{"formula": "trigonal RuAg2Cu3", "sg": "P3m1", "xc": "MACE-MPA-0 (machine-learned potential)", "lowest ω_opt(Γ) (< 0 if imaginary) [1/cm]": 42.30}
{"formula": "CaPb2Hf3O9", "sg": "Cmmm", "case": "at 3 GPa", "xc": "evGW@r²SCAN", "computed bandgap energy [eV]": 3.90}
{"formula": "monoclinic Ca3Cd4In2", "sg": "C2/m", "xc": "r2SCAN", "density ρ [g/cm^3]": 5.647, "average nearest-neighbor distance [Å]": 3.015, "a [Å]": 11.30, "b-axis lattice constant [Å]": 4.952, "cell length c [Å]": 9.384, "conventional unit cell angle β [°]": 116.4}
{"formula": "orthorhombic Ti3Ga4", "sg": "Immm", "xc": "PBEsol", "average volume per atom [Å^3/atom]": 15.4}
{"formula": "orthorhombic Cu4Zn3", "sg": "Immm", "case": "under 2.5 GPa", "xc": "r2SCAN", "electronic density of states near the Fermi level (within about 0.2 eV) [states/eV per atom]": 0.255}
{"formula": "monoclinic ordered SnS0.2Te0.8", "sg": "C2/m", "xc": "PBEsol", "average volume per atom [Å^3/atom]": 29.3}
{"formula": "tetragonal Ga2AsBi", "sg": "I-42d", "xc": "r2SCAN", "average volume per atom [Å^3/atom]": 27.0}
{"formula": "tetragonal MoFe2Ni5", "sg": "I4/mmm", "xc": "PET-OMat-S (machine-learned potential)", "remark": "without LO-TO splitting", "maximum zone-center phonon frequency (no LO-TO splitting) [1/cm]": 285}
{"formula": "PbPd6Bi", "sg": "Amm2", "xc": "HSE06", "electronic density of states near the Fermi level (within about 0.4 eV) [states/eV per atom]": 0.344}
{"formula": "C2HgN2Se2", "sg": "P21/c", "xc": "HSE06+D3(BJ)", "computed bandgap energy [eV]": 3.18}
{"formula": "HfTiZr2Ta4Ge4", "sg": "P4mm", "case": "-2% uniaxial strain along [100]", "xc": "OFR2", "electronic density of states near the Fermi level (within about 0.4 eV) [states/eV per atom]": 0.527}
{"formula": "triclinic C6H10BrNPbS2", "sg": "P-1", "xc": "r²SCAN+D3(BJ)", "average volume per atom [Å^3/atom]": 11.8}
{"formula": "monoclinic Bi2S3", "sg": "P21/m", "xc": "DD-r²SCANH", "computed direct gap E_g,dir [eV]": 1.832, "experiment": "Bi2S3 (Pnma): smallest direct gap = 1.7 eV (electrodeposited film)"}
{"formula": "monoclinic C3H6Te", "sg": "P21/c", "xc": "OFR2", "remark": "doubtful: it includes the strain energy of another functional's geometry", "ΔE_f [eV atom⁻¹]": 0.05}
{"formula": "BaSrTl2I6", "sg": "R3", "case": "+1.5% uniaxial strain along [0001]", "xc": "PBEsol+D3", "remark": "doubtful: it relaxed to a cell whose proportions differ from the given one's by over 8%", "orientationally averaged effective hole mass (harmonic average) [m_0]": 1.139, "strain energy E_s [meV/atom]": 0.068, "σ_uniaxial (tensile > 0) [GPa]": 0.044}
{"formula": "orthorhombic Nb2Ir5Al", "sg": "Pmmm", "xc": "PET-OMat-S (machine-learned potential)", "Voigt–Reuss–Hill shear modulus [GPa]": 115.5, "Young's modulus (Voigt–Reuss–Hill average) [GPa]": 301.1, "Voigt-Reuss-Hill Poisson ratio ν_VRH": 0.304, "polycrystalline P-wave velocity [km/s]": 5.066, "polycrystalline transverse sound velocity [km/s]": 2.690, "θ_D from the mean sound velocity [K]": 360.8}
{"formula": "trigonal ordered TaW4.5Mo0.5", "sg": "P-3m1", "case": "(11-20) biaxial strain, ε = +0.8%", "xc": "PBEsol+DMFT", "largest persistent d-electron local moment in the paramagnet [μ_B]": 0.062, "largest unscreened (instantaneous) d-shell local moment [μ_B]": 1.712, "ratio of the quasiparticle effective mass to the band mass": 1.006}
{"formula": "tetragonal Ca3W2N6", "sg": "I4/mmm", "case": "(001) biaxial strain, ε = +1%", "xc": "PBEsol", "average volume per atom [Å^3/atom]": 13.5}
{"formula": "FeCo4Pd", "sg": "P3m1", "xc": "SCAN+rVV10", "remark": "doubtful: it includes the strain energy of another functional's geometry", "ΔE_f [eV atom⁻¹]": 0.05}
{"formula": "cubic Sr3PbO4", "sg": "Pm-3m", "case": "in the unit cell of Sr3CaO4", "xc": "PBEsol+U", "Voigt-Reuss-Hill Poisson ratio ν_VRH": 0.288, "polycrystalline P-wave velocity [km/s]": 5.383, "polycrystalline transverse sound velocity [km/s]": 2.938, "θ_D from the mean sound velocity [K]": 386.5}
{"formula": "rhombohedral MoSbF6", "sg": "R-3", "case": "in the unit cell of MoBiF6", "xc": "mBJ", "maximum spin magnetic moment on a single atom [μ_B]": 2.677}
{"formula": "In3Au2Sb5", "sg": "C2/m", "xc": "PET-MAD-S 1.6 (machine-learned potential)", "ΔE_f [eV atom⁻¹]": -0.01}
{"formula": "trigonal Ir2Cu3Al3", "sg": "P3m1", "case": "(0001) biaxial strain, ε = +1%", "xc": "PBEsol", "electronic density of states near the Fermi level (within about 0.2 eV) [states/eV per atom]": 0.320, "strain energy E_s [meV/atom]": 2.509}
{"formula": "Ta2Si", "sg": "I4/mcm", "case": "+1.6% uniaxial strain along [110]", "xc": "r²SCAN+SOC", "computed bandgap energy [eV]": 0.00, "experiment": "unstrained Ta2Si (I4/mcm): band gap = 0 eV (metallic, no gap)"}
{"formula": "tetragonal Fe2CoPt2Ni", "sg": "P4mm", "xc": "r2SCAN", "single-crystal elastic constant C13 [GPa]": 165.4, "single-crystal elastic constant C33 [GPa]": 287.3, "single-crystal elastic constant C44 [GPa]": 110.3, "maximum spin magnetic moment on a single atom [μ_B]": 3.243, "Voigt-Reuss-Hill Poisson ratio ν_VRH": 0.313, "polycrystalline P-wave velocity [km/s]": 4.972}
{"formula": "rhombohedral LuOH", "sg": "R-3m", "xc": "PBEsol", "density ρ [g/cm^3]": 9.212, "average nearest-neighbor distance [Å]": 2.182, "a [Å]": 3.658, "cell length c [Å]": 17.92, "Lu-site bond length averaged over the 8 nearest neighbours [Å]": 2.247}
{"formula": "monoclinic ordered Rb1.5Li0.5AgBi", "sg": "Pm", "xc": "PBEsol", "ΔE_f [eV atom⁻¹]": -0.24}
{"formula": "monoclinic In4AlN3As2", "sg": "Cm", "case": "-1% strain applied along the [010] axis", "xc": "HSE06", "electronic density of states near the Fermi level (within about 0.2 eV) [states/eV per atom]": 0.052, "strain energy E_s [meV/atom]": 0.750, "σ_uniaxial (tensile > 0) [GPa]": -1.199}
{"formula": "tetragonal Rb2CuAuC4", "sg": "P4/mmm", "xc": "PBEsol", "single-crystal elastic constant C33 [GPa]": 365.6, "single-crystal elastic constant C44 [GPa]": 1.38, "Voigt-Reuss-Hill Poisson ratio ν_VRH": 0.294}
{"formula": "triclinic NiAg2Cu2Ir2", "sg": "P1", "case": "Cm-type order, 82% pairs of dissimilar atoms", "xc": "HSE06", "computed bandgap energy [eV]": 0.00}
{"formula": "tetragonal Li4OBr2", "sg": "I4/mmm", "case": "(110) biaxial strain, ε = -1%", "xc": "r2SCAN", "computed bandgap energy [eV]": 5.55}
{"formula": "monoclinic Mg2C3", "sg": "C2/m", "xc": "PBEsol", "average volume per atom [Å^3/atom]": 10.8}